DFT results

[r²SCAN] LiBaGe2 [Pnma]: ω_p (E ∥ a) = 3.6 eV, Drude plasma frequency along b = 3.4 eV, plasma frequency ω_p along c = 0.85 eV